{"compound": "Pb₂Sn₂HgS₅", "space_group": "Cm, #8", "system": "Cm atomic arrangement with 38% mixed pairs", "method": "DFT-PBEsol", "relative energy vs. the Cm ordering with 14% heteroatomic pairs [meV atom⁻¹]": 0.448}
{"compound": "Y2O2Te", "space_group": "I4/mmm", "method": "DD-PBE0", "computed E_g^dir [eV]": 3.200}
{"compound": "Ti₅MoCu₄", "space_group": "P4/mmm, #123", "method": "MACE-MPA-0 (machine-learned potential)", "formation energy per atom [eV atom⁻¹]": -0.09}
{"compound": "Zr2WTi2C5", "space_group": "R3m", "system": "+2% uniaxial strain along [0001], other dimensions held", "method": "DFT-r2SCAN", "D(E) averaged from about 0.2 eV below to about 0.2 eV above E_F [states/eV per atom]": 0.208, "energy relative to the unstrained structure [meV atom⁻¹]": 6.951, "longitudinal stress in uniaxial tension (+) or compression (−) [GPa]": 9.847}
{"compound": "CoPS (cobalt phosphosulfide)", "space_group": "P2₁/c, #14", "method": "mBJ", "computed E_gap [eV]": 0.93, "expt.": "CoPS (pyrite-type derivative, tetragonal): band gap 0.4 eV (298 K)"}
{"compound": "C₁₀H₁₀Cl₂ZnN₆O₂", "space_group": "P1̄, #2", "method": "DFT (LDA)", "remark": "doubtful: it includes the strain energy of another functional's geometry", "formation energy per atom [eV atom⁻¹]": -0.42}
{"compound": "Rh3Zn2Sb", "space_group": "P-3m1", "system": "-0.8% uniaxial strain along [11-20]", "method": "PET-MAD-S 1.6 (machine-learned potential)", "V/N [Å3/atom]": 14.4}
{"compound": "Ta₂V₂HfCr₇Mo₄", "space_group": "I4̄2m, #121", "method": "DFT-PBEsol", "D(E) averaged from about 0.4 eV below to about 0.4 eV above E_F [states/eV per atom]": 0.771}
{"compound": "In₄GaAsSb₄", "space_group": "Imm2, #44", "system": "biaxial ε_∥ = +0.8%, (001) plane", "method": "DFT-r2SCAN", "computed E_gap [eV]": 0.00}
{"compound": "V3B2", "space_group": "P4/mbm", "system": "+1.6% biaxial strain in the (001) plane", "method": "M06-SX", "D(E) averaged from about 0.2 eV below to about 0.2 eV above E_F [states/eV per atom]": 0.205}
{"compound": "RhCo₇", "space_group": "P6̄m2, #187", "system": "biaxial ε_∥ = -2.4%, (112̄0) plane", "method": "DFT-PBEsol", "net magnetization [Bohr magnetons per atom]": 1.48}
{"compound": "Ca6HfS8", "space_group": "Fm-3m", "method": "MACE-MPA-0 (machine-learned potential)", "longitudinal sound velocity v_l (polycrystalline) [km s⁻¹]": 5.561, "isotropic aggregate V_S [km s⁻¹]": 3.282, "Debye temperature derived from elastic moduli [K]": 373.1}
{"compound": "Xe (xenon)", "space_group": "P6₃/mmc, #194", "method": "r2SCAN+D3(BJ)-ATM+SOC", "harmonic mean of the directional hole effective masses [mₑ]": 1.452}
{"compound": "Ti₅NbC₂As₂", "space_group": "Amm2, #38", "method": "DFT-r2SCAN", "length of lattice vector a [angstrom]": 8.176, "b [angstrom]": 3.292, "c [angstrom]": 10.31, "crystallographic density D_x [g/cc]": 6.056, "⟨d_NN⟩ [angstrom]": 2.226}
{"compound": "GdAgIn", "space_group": "P6̄2m, #189", "method": "DFT-r2SCAN", "D(E) averaged from about 0.2 eV below to about 0.2 eV above E_F [states/eV per atom]": 0.455, "spin polarization near E_F [%]": -9.12, "maximum spin magnetic moment on a single atom [μB]": 6.873}
{"compound": "Zr5SSe9", "space_group": "P3m1", "system": "-1% biaxial strain in the (0001) plane", "method": "rVV10", "computed E_g^dir [eV]": 0.827}
{"compound": "Cs3RhF6", "space_group": "Fm-3m", "method": "TM", "computed E_g^dir [eV]": 2.638}
{"compound": "Sr4TiRuO8", "space_group": "Cmmm", "method": "DFT-r2SCAN", "V/N [Å3/atom]": 13.8}
{"compound": "BeZn₃Se₄", "space_group": "P4̄3m, #215", "system": "+3% strain along the [001] axis, no transverse cell relaxation", "method": "MS-B86bl", "harmonic mean of the directional hole effective masses [mₑ]": 0.340, "energy relative to the unstrained structure [meV atom⁻¹]": 6.670, "longitudinal stress in uniaxial tension (+) or compression (−) [GPa]": 2.739}
{"compound": "Ir₂SnPb₇", "space_group": "Cm, #8", "system": "under biaxial strain of +1.5% in the (001) plane, other dimensions fixed", "method": "DFT-r2SCAN", "remark": "doubtful", "energy relative to the unstrained structure [meV atom⁻¹]": 5.638}
{"compound": "Mn₅Ge", "space_group": "R32, #155", "method": "MACE-MPA-0 (machine-learned potential)", "remark": "not the ground state", "softest optical mode frequency at q = 0 (negative if unstable) [cm^-1]": 76.76}
{"compound": "ZrAl₆", "space_group": "C2/m, #12", "method": "DFT-r2SCAN", "D(E) averaged from about 0.2 eV below to about 0.2 eV above E_F [states/eV per atom]": 0.544}
{"compound": "O (oxygen)", "space_group": "P4₂/mnm, #136", "system": "external pressure of 8 GPa", "method": "HSE06+D3", "V/N [Å3/atom]": 12.0}
{"compound": "ScPt5Sn2", "space_group": "I4/mmm", "method": "DFT-PBEsol", "formation energy per atom [eV atom⁻¹]": -0.58}